DFT results

## HCHO* → HCO* + H* on Rh(111) precovered with 9.9 CO/nm², surface cell area 1.01 nm²
harmonic transition-state theory on r²SCAN+rVV10//rev-vdW-DF2 results
remark: the same calculation in rev-vdW-DF2 missed its lab check on clean surfaces' barriers; the barrier may be too high, as the path starts above the reactants' lowest state; any barrier to entering the layer is left out; the slab's lower magnetic state isn't used
log10 of the reaction probability per collision from the gas (300 °C, if the layer doesn't block it): -0.1

## reaction Mo(PhEt)2* → Mo(PhEt)* + PhEt* on Mo(110) precovered with 9.1 O per nm², 1.75 nm² cell, PhEt: ethylbenzene
harmonic transition-state theory on r²SCAN+rVV10//rev-vdW-DF2 results
remark: the same calculation in rev-vdW-DF2 missed its lab check on clean surfaces' barriers; the path may rise further; any barrier to entering the layer is left out; only an estimate, as no saddle converged; may be too fast, as any rise to the separated fragments isn't counted
log10 of the reaction probability per collision from the gas (300 °C, if the layer doesn't block it): 0.0

## reaction Ru(cymene)(chd)* → Ru(chd)* + cymene* on Ru(0001) precovered with 3.8 NH per nm², 1.59 nm² cell, chd: 1,3-cyclohexadiene, cymene: p-cymene
harmonic transition-state theory on r²SCAN+rVV10//rev-vdW-DF2 results
remark: the same calculation in rev-vdW-DF2 missed its lab check on clean surfaces' barriers; any barrier to entering the layer is left out; DFT didn't follow the whole path; the saddle is mainly another motion than the bond's breaking; may be too fast, as any rise to the separated fragments isn't counted
log10 of the reaction probability per collision from the gas (300 °C, if the layer doesn't block it): -1.4

## reaction Ir(EtCp)(cod)* → Ir(cod)* + (EtCp)* on Ir(211) precovered with 5.5 H per nm², 1.82 nm² cell, cod: 1,5-cyclooctadiene
harmonic transition-state theory on RPBE//rev-vdW-DF2 results
remark: the barrier may be far too high, as the path may not begin at the reactant's lowest pose; any barrier to entering the layer is left out; DFT didn't follow the whole path; may be too fast, as any rise to the separated fragments isn't counted
log10 of the reaction probability per collision from the gas (300 °C, if the layer doesn't block it): -17.6

## reaction Co(CO)3(NO)* → Co(CO)2(NO)* + CO* on Co/Si-terminated CoSi(100) precovered with 6.8 Cl per nm², surface cell area 1.17 nm²
harmonic transition-state theory on RPBE//rev-vdW-DF2 results
remark: the surface itself rearranges; the layer rearranges into a higher form than its reference, and a lower one may exist; may be too fast, as any rise to the separated fragments isn't counted
log10 of the reaction probability per collision from the gas (300 °C, if the layer doesn't block it): -27.3

## elementary step Al(CH3)3* ⟶ Al(CH3)2* + CH3* on Al3Ta(110) (Al termination) precovered with 3.6 N(CH3)2/nm², surface cell area 1.4 nm²
harmonic transition-state theory on rev-vdW-DF2 results
remark: this method missed its lab check on clean surfaces' barriers; the saddle has no imaginary mode on a rigid slab; the layer rearranges into a higher form than its reference, and a lower one may exist; the barrier may be too low, as DFT didn't follow the whole path; the saddle is mainly another motion than the bond's breaking
log10 of the reaction probability per collision from the gas (300 °C, if the layer doesn't block it): -9.7

## the reaction Si2H6* → 2 SiH3* on Si-terminated CoSi2(111) precovered with 9.9 Cl per nm², 1.12 nm² cell
harmonic transition-state theory on rev-vdW-DF2 results
remark: this method missed its lab check on clean surfaces' barriers; the layer has a lower arrangement that the search missed; the surface itself rearranges; the layer rearranges into a higher form than its reference, and a lower one may exist; may include a further rebuilding of the surface; no saddle, and the path may rise further
log10 of the reaction probability per collision from the gas (300 °C, if the layer doesn't block it): -35.7

## reaction Cu(hfac)(cod)* → Cu(cod)* + hfac* on Al-terminated θ-CuAl2(001) precovered with 3.8 CH3 per nm², 1.83 nm² cell, cod: 1,5-cyclooctadiene, hfac: hexafluoroacetylacetonate
harmonic transition-state theory on RPBE//rev-vdW-DF2 results
remark: the surface itself rearranges; the search may have missed a lower arrangement of the layer; may be too fast, as any rise to the separated fragments isn't counted
log10 of the reaction probability per collision from the gas (300 °C, if the layer doesn't block it): -5.2

## Si2H6* → 2 SiH3* reaction on silicon-terminated NbSi2(10-12) carrying a 7.8 nm⁻² CH3O precoverage, surface cell area 1.53 nm²
harmonic transition-state theory on optB88-vdW//rev-vdW-DF2 results
remark: the same calculation in rev-vdW-DF2 missed its lab check on clean surfaces' barriers; the surface itself rearranges; the barrier may be too low, as DFT didn't follow the whole path
log10 of the reaction probability per collision from the gas (300 °C, if the layer doesn't block it): -25.8

## Si3H8(ads) → SiH3SiH2SiH2(ads) + H(ads) over Cl-precovered (7.2 per nm²) Ru/Si-terminated RuSi(110) of the CsCl type, surface cell area 0.97 nm²
harmonic transition-state theory on RPBE//rev-vdW-DF2 results
remark: the barrier may be too high, as the path starts above the reactants' lowest state; the saddle has no imaginary mode on a rigid slab; the surface itself rearranges; the layer rearranges into a higher form than its reference, and a lower one may exist; any barrier to entering the layer is left out; the saddle is mainly another motion than the bond's breaking
log10 of the reaction probability per collision from the gas (300 °C, if the layer doesn't block it): -15.8

## W(CH3)6* → W(CH3)5* + CH3* step on Si-terminated tetragonal-phase WSi2(112) at an H pre-coverage of 7.2 nm⁻², surface cell area 1.24 nm²
harmonic transition-state theory on rev-vdW-DF2 results
remark: this method missed its lab check on clean surfaces' barriers; any barrier to entering the layer is left out; may be too fast, as any rise to the separated fragments isn't counted
log10 of the reaction probability per collision from the gas (300 °C, if the layer doesn't block it): -5.6

## the reaction Ni(iPr-dad)2* → Ni(iPr-dad)* + iPr-dad* on Ni/Si-terminated NiSi(111) precovered with 0.6 iPr-dad per nm², 1.54 nm² cell, iPr-dad: 1,4-diisopropyl-1,4-diazabutadiene
harmonic transition-state theory on r²SCAN+rVV10//rev-vdW-DF2 results
remark: the same calculation in rev-vdW-DF2 missed its lab check on clean surfaces' barriers; the layer rearranges into a higher form than its reference, and a lower one may exist; any barrier to entering the layer is left out; DFT didn't follow the whole path; may be too fast, as any rise to the separated fragments isn't counted
log10 of the reaction probability per collision from the gas (300 °C, if the layer doesn't block it): -0.7

## reaction HF* → F* + H* on Si-terminated IrSi(011) (axes b < a < c) precovered with 10.2 F per nm², surface cell area 1.57 nm²
harmonic transition-state theory on rev-vdW-DF2 results
remark: this method missed its lab check on clean surfaces' barriers; the layer has a lower arrangement that the search missed; the surface itself rearranges; counts from the reactant's rearranged layer; the search may have missed a lower arrangement of the layer; may include a further rebuilding of the surface
log10 of the reaction probability per collision from the gas (300 °C, if the layer doesn't block it): -6.5